Within r²SCAN, WSc₂BiO₈ [Cmmm] is found to have a mean Bader effective charge QB of Bi of 2.29 e, a mean Bader effective charge QB of Sc of 2.15 e, a mean Bader effective charge QB of W of 3.15 e and a mean Bader effective charge QB of O of -1.22 e.
Within r²SCAN, PdIrHfMg [F4̄3m] is found to have a mean Bader effective charge QB of Mg of 1.60 e, a mean Bader effective charge QB of Hf of 1.76 e, a mean Bader effective charge QB of Ir of -2.16 e and a mean Bader effective charge QB of Pd of -1.21 e.
AlNb₂B₆ [P6/mmm] was studied in r²SCAN, where its mean Bader effective charge QB of Nb equals 1.36 e, its mean Bader effective charge QB of Al equals 2.35 e and its mean Bader effective charge QB of B equals -0.84 e.
MnMo₃B₄ [Pm] was studied in r²SCAN, where its mean Bader effective charge QB of Mo equals 0.75 e, its mean Bader effective charge QB of Mn equals 0.78 e and its mean Bader effective charge QB of B equals -0.76 e.